amorphous InGaZnO₄ with a low mass density of 5.53 g cm⁻³, In atom (neighbours O at 2.10, 2.17 and 2.28 Å; nearest metal Zn at 3.33 Å; 2.19 Å from the defect) with the most spin in its sphere at an O vacancy holding one H (charge 0; as H on metal; the missing O was bonded to 2 In and 1 Zn; nearest metals Zn at 1.9 Å, In at 2.2 Å, In at 2.2 Å, In at 3.2 Å and Zn at 3.2 Å) / LAK on r2SCAN geometries (remark: not checked against measurements; a learned potential made the glass; it may ionize in a larger cell; the isotropic part lacks core polarization; this form is never the stable one in HSE06) / isotropic part of the ¹¹⁵In hyperfine tensor 9100 MHz / ¹¹⁵In A-tensor principal value (smallest by absolute value) 9015 MHz / ¹¹⁵In hyperfine coupling tensor principal component (intermediate in magnitude) 9017 MHz / principal hyperfine parameter A_ii of ¹¹⁵In (largest in magnitude) 9267 MHz
a-SiO₂ slab with 4.1 surface OH per nm², HfCl4 adsorbed on a full inhibitor layer of butyltrihydroxysilane (bound by Si(nBu)(OH)3 + H* → SiC4H11O2* + H2O; 2.8 per nm²), 1.45 nm² surface unit cell / ωB97M-V//r2SCAN+rVV10 (remark: not checked against measurements; one patch of a glass that a learned potential made; the slab has a lower form) / ΔE_ads for the molecularly adsorbed state (negative = stable) -1.83 eV